Within HSE06 on r²SCAN geometries, an O atom (bonded to 3 In and 1 Ga; 2.96 Å from the defect) at interstitial H (charge -1; as H on metal; nearest metals Zn at 1.7 Å, In at 1.8 Å, Ga at 3.0 Å, Zn at 3.0 Å and Ga at 3.5 Å) in amorphous InGaZnO4 quenched at 270 K/ps (remark: such values missed their lab check; a learned potential made the glass; usually not the lowest form at this charge) is found to have a ¹⁷O C_Q of -2.53 MHz.